Simulation summary

According to r2SCAN, SnAu4Ag4 [I4/mmm] has a resistivity times mean free path along worst axis of 12.7 ×10⁻¹⁶ Ω m².
According to HSE06, BeHI [Cmc21] has a computed least direct gap of 5.13 eV, a computed band gap with spin-orbit coupling of 4.71 eV and a computed least direct gap with spin-orbit coupling of 4.87 eV.
At the r²SCAN+rVV10 level, C3H4Cl2N4O4 [Cc] shows an energy above hull of 662 meV/atom, a cohesive energy of 3.97 eV/atom and a density of 1.93 g/cm³.
At the r²SCAN+rVV10 level, TlFrO [C2/m] shows an energy above hull of 0.0 meV/atom, a density of 8.55 g/cm³ and a formation energy with spin-orbit coupling of -1.059 eV/atom.
According to r²SCAN+rVV10, KCsS3 [Cmc2_1] has a mean Bader charge (Cs) of 0.79 e, a mean Bader charge (K) of 0.83 e and a mean Bader charge (S) of -0.54 e.
According to r2SCAN, PtSc6As2S3 [C2/m] has a permittivity at 633 nm (ε1) of 3.0 and a permittivity at 633 nm (ε2) of 7.6.
According to r2SCAN, CaPt2Zn [R-3m] has a resistivity times mean free path along worst axis of 25.4 ×10⁻¹⁶ Ω m².
According to r2SCAN, ScNiAl [Pnma] has a permittivity at 633 nm (ε1) of -0.34 and a permittivity at 633 nm (ε2) of 22.